Simulation summary

a slab model of the orthorhombic Pbcn Hf0.5Zr0.5O2 (100) surface (free-standing, 4 cation layers) (pristine surface, alternating planes of hafnium and zirconium, indexed using lattice parameters 4.9, 5.7 and 5.2 Å) was studied in HSE06 on r²SCAN+rVV10 geometries (remark: not checked against measurements; it may have no barrier to the lower form; only metastable), where its E_surf (mean of both faces) equals 1.88 J/m^2, its ΔE vs. bulk monoclinic (P21/c) equals 953.6 meV per cation and its size of the vacuum-level shift from one face to the other equals 0.00 eV.